First-principles data

r²SCAN run on Cr₈Ni₃Zn (space group No. 12) finished: bulk modulus B_0 = 132 GPa
r²SCAN run on Sr₉Lu₃ScGa₂O₁₈ (space group No. 165) finished: bulk modulus B_0 = 107 GPa
r²SCAN run on BiAlF₆ (space group No. 148) finished: bulk modulus B_0 = 21 GPa
r²SCAN run on La4AlBiTe2 (space group P4/mmm) finished: bulk modulus B_0 = 52 GPa
r2SCAN+rVV10 run on K₁₉InSn(CN₂)₁₁ (space group No. 1) finished: bulk modulus B_0 = 30 GPa
r2SCAN+rVV10 run on Al4Ge9SiO26 (space group P1) finished: bulk modulus B_0 = 261 GPa
r²SCAN run on MgCoGa2 (space group P21/c) finished: bulk modulus B_0 = 98 GPa
r²SCAN run on LuPtPb (space group No. 216) finished: bulk modulus B_0 = 99 GPa
r²SCAN run on MnCoNiSi (space group F-43m) finished: bulk modulus B_0 = 193 GPa
r²SCAN run on K₃NaGe₄O₆ (space group No. 146) finished: bulk modulus B_0 = 34 GPa
r²SCAN run on alpha-VO(SO₄) finished: bulk modulus B_0 = 50 GPa
r2SCAN+rVV10 run on tungstenite (WS₂) (space group No. 194) finished: bulk modulus B_0 = 60 GPa [measured: bulk modulus = 61 GPa]
r2SCAN+rVV10 run on Sr₈O₇ (space group No. 225) finished: bulk modulus B_0 = 81 GPa
r²SCAN run on V₆MoTc₂ (space group No. 139) finished: bulk modulus B_0 = 235 GPa
r²SCAN run on ZrAsP (space group No. 51) finished: bulk modulus B_0 = 122 GPa
r²SCAN run on FeNiSi₄ (space group No. 141) finished: bulk modulus B_0 = 188 GPa
r2SCAN+rVV10 run on Zn₃Se₂S (space group No. 36) finished: bulk modulus B_0 = 72 GPa
r2SCAN+rVV10 run on Mg5In2 (space group Ibam) finished: bulk modulus B_0 = 46 GPa
r²SCAN run on TiPd4Zn3 (space group P21) finished: bulk modulus B_0 = 157 GPa
r2SCAN+rVV10 run on YRu3O9 (space group Cmc21) finished: bulk modulus B_0 = 87 GPa
PBEsol run on kieserite-type MgSeO₄·H₂O finished: bulk modulus B_0 = 49 GPa
r²SCAN run on K₂BaAu₄ (space group No. 166) finished: bulk modulus B_0 = 13 GPa
r2SCAN+rVV10 run on BaO (space group No. 194) finished: bulk modulus B_0 = 63 GPa [measured: BaO (6-coordinated, Fm-3m): bulk modulus = 66.2 GPa]
r²SCAN run on CaBeAlPN4 (space group P31) finished: bulk modulus B_0 = 181 GPa
r2SCAN+rVV10 run on Zr₃Ni₃As₄ (space group No. 220) finished: bulk modulus B_0 = 154 GPa
r²SCAN run on Y2AuIn (space group Fm-3m) finished: bulk modulus B_0 = 76 GPa
r²SCAN run on HgRh₂S₄ (space group No. 227) finished: bulk modulus B_0 = 108 GPa
r²SCAN run on ZrAg3 (space group I4/mmm) finished: bulk modulus B_0 = 118 GPa
r²SCAN run on CsSc₄Se₆ (space group No. 12) finished: bulk modulus B_0 = 45 GPa
r²SCAN run on NaTa₇Nb₂C₉ (space group No. 123) finished: bulk modulus B_0 = 207 GPa
r2SCAN+rVV10 run on Dy₂CF₂ (space group No. 164) finished: bulk modulus B_0 = 136 GPa
r²SCAN run on Ag₇ZnGa₇MoTe₄S₁₂ (space group No. 1) finished: bulk modulus B_0 = 56 GPa